When ReWMo2Se8 [Imm2, orthorhombic] is calculated with PET-MAD-S 1.6 (machine-learned potential) (remark: doubtful: it includes the strain energy of another functional's geometry), the E_form is -0.57 eV per atom.
We ran MACE-MPA-0 (machine-learned potential) on Fe6Mn5Ni [Immm, orthorhombic] and found that its E_form is 0.04 eV per atom.